r2SCAN+rVV10 predicts that Ir3La8PTe4 [R-3m, No. 166] has a number of electrons in occupied 3p states per P atom of 3.8, a centroid of the occupied P 3p PDOS (EF = 0) of -2.55 eV, a number of electrons in occupied 5s states per Te atom of 1.6, a centroid of the occupied Te 5s PDOS (EF = 0) of -11.49 eV, a number of electrons in occupied 5p states per Te atom of 4.5 and a centroid of the occupied Te 5p PDOS (EF = 0) of -3.15 eV.
r2SCAN+rVV10 predicts that Tl2Cs2Te2Se [C2/m, No. 12] has a number of electrons in occupied 5p states per Cs atom of 6.0, a centroid of the occupied Cs 5p PDOS (EF = 0) of -8.86 eV, a number of electrons in occupied 6s states per Tl atom of 1.6, a centroid of the occupied Tl 6s PDOS (EF = 0) of -5.47 eV, a number of electrons in occupied 6p states per Tl atom of 1.4 and a number of electrons in occupied 5s states per Te atom of 1.8.
r²SCAN gives RbAsF6 [R-3, No. 148] a number of electrons in occupied 4p states per Rb atom of 6.0, a band center ε_4p − E_VBM of occupied Rb states of -5.85 eV, a number of electrons in occupied 4s states per As atom of 0.6, a band center ε_4s − E_VBM of occupied As states of -8.24 eV, a number of electrons in occupied 4p states per As atom of 0.9 and a band center ε_4p − E_VBM of occupied As states of -4.37 eV.
r²SCAN gives NiSiSb [P2_1/c, No. 14] a number of electrons in occupied 5p states per Sb atom of 3.3 and a centroid of the occupied Sb 5p PDOS (EF = 0) of -3.70 eV.
r²SCAN gives TiAgRbF6 [P312, No. 149] a number of electrons in occupied 2p states per F atom of 5.6 and a band center ε_2p − E_VBM of occupied F states of -3.74 eV.
r²SCAN predicts that Y2O2Te [I4/mmm, No. 139] has a number of electrons in occupied 5p states per Te atom of 4.8 and a band center ε_5p − E_VBM of occupied Te states of -2.02 eV.
r2SCAN+rVV10 gives C23H27BrO4 [P1, No. 1] a number of electrons in occupied 4p states per Br atom of 5.0 and a band center ε_4p − E_VBM of occupied Br states of -2.82 eV.
r2SCAN+rVV10 predicts that Au3MnBa2Sb4 [P-4m2, No. 115] has a number of electrons in occupied 5p states per Ba atom of 6.0, a centroid of the occupied Ba 5p PDOS (EF = 0) of -14.15 eV, a number of electrons in occupied 3d states per Mn atom of 5.5, a centroid of the occupied Mn 3d PDOS (EF = 0) of -3.72 eV, a number of electrons in occupied 5d states per Au atom of 9.7 and a centroid of the occupied Au 5d PDOS (EF = 0) of -5.12 eV.
r2SCAN+rVV10 gives PtLa2Se [P6_3/mmc, No. 194] a number of electrons in occupied 5d states per La atom of 2.0, a centroid of the occupied La 5d PDOS (EF = 0) of -2.92 eV, a number of electrons in occupied 4f states per La atom of 0.2, a centroid of the occupied La 4f PDOS (EF = 0) of -2.75 eV, a number of electrons in occupied 5d states per Pt atom of 8.9 and a centroid of the occupied Pt 5d PDOS (EF = 0) of -3.83 eV.
r²SCAN gives Zr2Se [Pnnm, No. 58] a number of electrons in occupied 4d states per Zr atom of 3.2, a centroid of the occupied Zr 4d PDOS (EF = 0) of -1.92 eV, a number of electrons in occupied 4p states per Se atom of 4.4 and a centroid of the occupied Se 4p PDOS (EF = 0) of -5.50 eV.
r²SCAN predicts that AlMo [P4/nmm, No. 129] has a number of electrons in occupied 4d states per Mo atom of 5.3, a centroid of the occupied Mo 4d PDOS (EF = 0) of -2.22 eV, a number of electrons in occupied 3p states per Al atom of 2.1 and a centroid of the occupied Al 3p PDOS (EF = 0) of -3.43 eV.
r2SCAN+U predicts that TiNiBi2O6 [R3, No. 146] has a number of electrons in occupied 3d states per Ti atom of 1.9, a band center ε_3d − E_VBM of occupied Ti states of -3.42 eV, a number of electrons in occupied 2p states per O atom of 5.0 and a band center ε_2p − E_VBM of occupied O states of -2.75 eV.
r²SCAN gives Au2Cu8Ge [C2/m, No. 12] a number of electrons in occupied 3d states per Cu atom of 9.8, a centroid of the occupied Cu 3d PDOS (EF = 0) of -2.87 eV, a number of electrons in occupied 5d states per Au atom of 9.7, a centroid of the occupied Au 5d PDOS (EF = 0) of -5.02 eV, a number of electrons in occupied 4s states per Ge atom of 1.6 and a centroid of the occupied Ge 4s PDOS (EF = 0) of -8.83 eV.
r²SCAN predicts that CrSr2O5 [C2/m, No. 12] has a number of electrons in occupied 3d states per Cr atom of 3.9, a band center ε_3d − E_VBM of occupied Cr states of -5.54 eV, a number of electrons in occupied 2p states per O atom of 4.9 and a band center ε_2p − E_VBM of occupied O states of -3.32 eV.
r2SCAN+rVV10 predicts that sulvanite-type VCu3Te4 has a number of electrons in occupied 3d states per Cu atom of 9.7, a band center ε_3d − E_VBM of occupied Cu states of -2.84 eV, a number of electrons in occupied 3d states per V atom of 4.0, a band center ε_3d − E_VBM of occupied V states of -1.95 eV, a number of electrons in occupied 5s states per Te atom of 1.8 and a band center ε_5s − E_VBM of occupied Te states of -11.54 eV.
r²SCAN gives ZnIrTa [Cmcm, No. 63] a number of electrons in occupied 5d states per Ta atom of 4.1, a centroid of the occupied Ta 5d PDOS (EF = 0) of -3.25 eV, a number of electrons in occupied 5d states per Ir atom of 8.0, a centroid of the occupied Ir 5d PDOS (EF = 0) of -3.82 eV, a number of electrons in occupied 3d states per Zn atom of 9.9 and a centroid of the occupied Zn 3d PDOS (EF = 0) of -7.82 eV.
r²SCAN predicts that ZnY2S [Cmcm, No. 63] has a number of electrons in occupied 4d states per Y atom of 2.3, a centroid of the occupied Y 4d PDOS (EF = 0) of -2.41 eV, a number of electrons in occupied 3d states per Zn atom of 9.9, a centroid of the occupied Zn 3d PDOS (EF = 0) of -7.23 eV, a number of electrons in occupied 3p states per S atom of 4.7 and a centroid of the occupied S 3p PDOS (EF = 0) of -5.20 eV.
r²SCAN gives InAgSr3 [Cmcm, No. 63] a number of electrons in occupied 4d states per Ag atom of 9.9, a centroid of the occupied Ag 4d PDOS (EF = 0) of -4.53 eV, a number of electrons in occupied 5s states per In atom of 1.7, a centroid of the occupied In 5s PDOS (EF = 0) of -5.12 eV, a number of electrons in occupied 5p states per In atom of 3.4 and a centroid of the occupied In 5p PDOS (EF = 0) of -0.93 eV.
r²SCAN gives ThNaKF6 [P-3, No. 147] a number of electrons in occupied 3p states per K atom of 6.0, a band center ε_3p − E_VBM of occupied K states of -8.90 eV, a number of electrons in occupied 6d states per Th atom of 1.1, a band center ε_6d − E_VBM of occupied Th states of -2.20 eV, a number of electrons in occupied 5f states per Th atom of 0.5 and a band center ε_5f − E_VBM of occupied Th states of -1.29 eV.
r²SCAN gives Pd8AuBi2 [Imm2] a number of electrons in occupied 4d states per Pd atom of 9.4, a centroid of the occupied Pd 4d PDOS (EF = 0) of -2.52 eV, a number of electrons in occupied 5d states per Au atom of 9.7, a centroid of the occupied Au 5d PDOS (EF = 0) of -3.70 eV, a number of electrons in occupied 6s states per Bi atom of 1.7 and a centroid of the occupied Bi 6s PDOS (EF = 0) of -11.42 eV.
r²SCAN gives Ru2Y3Ge4 [C2/m, No. 12] a number of electrons in occupied 4d states per Y atom of 2.1, a centroid of the occupied Y 4d PDOS (EF = 0) of -2.53 eV, a number of electrons in occupied 4d states per Ru atom of 7.5, a centroid of the occupied Ru 4d PDOS (EF = 0) of -2.42 eV, a number of electrons in occupied 4s states per Ge atom of 1.3 and a centroid of the occupied Ge 4s PDOS (EF = 0) of -8.99 eV.
r²SCAN predicts that Cu4SnP10 [R3m] has a number of electrons in occupied 3d states per Cu atom of 9.7, a band center ε_3d − E_VBM of occupied Cu states of -2.82 eV, a number of electrons in occupied 5s states per Sn atom of 1.7, a band center ε_5s − E_VBM of occupied Sn states of -6.62 eV, a number of electrons in occupied 5p states per Sn atom of 2.3 and a band center ε_5p − E_VBM of occupied Sn states of -3.24 eV.
r²SCAN gives In4RuBa [Pmma, No. 51] a number of electrons in occupied 5p states per Ba atom of 5.9, a centroid of the occupied Ba 5p PDOS (EF = 0) of -13.62 eV, a number of electrons in occupied 4d states per Ru atom of 7.6, a centroid of the occupied Ru 4d PDOS (EF = 0) of -1.64 eV, a number of electrons in occupied 5s states per In atom of 1.2 and a centroid of the occupied In 5s PDOS (EF = 0) of -5.23 eV.
r²SCAN gives AlGaCa [C2/m, No. 12] a number of electrons in occupied 4s states per Ga atom of 1.2, a centroid of the occupied Ga 4s PDOS (EF = 0) of -6.83 eV, a number of electrons in occupied 4p states per Ga atom of 2.7, a centroid of the occupied Ga 4p PDOS (EF = 0) of -2.80 eV, a number of electrons in occupied 3p states per Al atom of 2.4 and a centroid of the occupied Al 3p PDOS (EF = 0) of -3.00 eV.
r2SCAN+U gives RhCoSr3O6 [C2/c, No. 15] a number of electrons in occupied 3d states per Co atom of 7.2, a band center ε_3d − E_VBM of occupied Co states of -3.48 eV, a number of electrons in occupied 4d states per Rh atom of 7.0, a band center ε_4d − E_VBM of occupied Rh states of -3.36 eV, a number of electrons in occupied 2p states per O atom of 5.2 and a band center ε_2p − E_VBM of occupied O states of -2.89 eV.
r2SCAN+U gives Fe4DyBaO7 [P2_1, No. 4] a number of electrons in occupied 2p states per O atom of 5.2 and a band center ε_2p − E_VBM of occupied O states of -3.90 eV.
r²SCAN predicts that Pt12Co5Fe [Cmmm, No. 65] has a number of electrons in occupied 3d states per Fe atom of 6.4, a centroid of the occupied Fe 3d PDOS (EF = 0) of -3.84 eV, a number of electrons in occupied 3d states per Co atom of 7.6, a centroid of the occupied Co 3d PDOS (EF = 0) of -2.75 eV, a number of electrons in occupied 5d states per Pt atom of 9.0 and a centroid of the occupied Pt 5d PDOS (EF = 0) of -3.48 eV.
r²SCAN predicts that GaIrNiTi [F-43m, No. 216] has a number of electrons in occupied 4s states per Ga atom of 1.2, a band center ε_4s − E_VBM of occupied Ga states of -8.07 eV, a number of electrons in occupied 4p states per Ga atom of 2.6 and a band center ε_4p − E_VBM of occupied Ga states of -4.26 eV.
r2SCAN+rVV10 gives FrAtCl4 [C2/c, No. 15] a number of electrons in occupied 6p states per At atom of 3.8, a number of electrons in occupied 3p states per Cl atom of 5.5 and a band center ε_3p − E_VBM of occupied Cl states of -1.91 eV.
r²SCAN gives Ga2Rh3Fe [P4/mmm, No. 123] a number of electrons in occupied 4p states per Ga atom of 2.1 and a centroid of the occupied Ga 4p PDOS (EF = 0) of -4.77 eV.
r²SCAN predicts that In2Pt3La [Pnma, No. 62] has a number of electrons in occupied 5d states per La atom of 2.1, a centroid of the occupied La 5d PDOS (EF = 0) of -3.20 eV, a number of electrons in occupied 4f states per La atom of 0.2, a centroid of the occupied La 4f PDOS (EF = 0) of -2.43 eV, a number of electrons in occupied 5d states per Pt atom of 9.0 and a centroid of the occupied Pt 5d PDOS (EF = 0) of -3.21 eV.
r²SCAN predicts that Ga2Co6Hf3 [Im-3m, No. 229] has a number of electrons in occupied 4p states per Ga atom of 2.7 and a centroid of the occupied Ga 4p PDOS (EF = 0) of -3.67 eV.